DFT results

the abstraction reaction Al(CH3)3 + H → Al(CH2)(CH3)2 + H2 in the gas phase was studied in PW6B95-D3(BJ)//ωB97X-D3(BJ), where its heat of reaction ΔH at 298 K equals -22.0 kJ/mol.